DFT results

underdense amorphous InGaZnO4 of density 4.75 g/cm³, Zn atom (bonded to 4 O; 3.24 Å from the defect) at interstitial H (charge -1; as a hydroxyl; nearest metals Zn at 2.5 Å, Zn at 2.5 Å, Zn at 3.2 Å, Ga at 3.6 Å and In at 3.6 Å) / r2SCAN (remark: not checked against measurements; a learned potential made the glass; metals trap two of the electrons, and in HSE06 such forms are almost never as stable as charge +1; without the cell's charged background, about 0.2 eV higher per unit of positive charge; with the core hole its sign may differ) / Zn 1s XPS binding energy shift (initial-state approximation) referenced to the mean of all Zn sites in the defect-free film: -0.52 eV / defect-induced initial-state shift in the Zn 1s binding energy of the same atom: -0.15 eV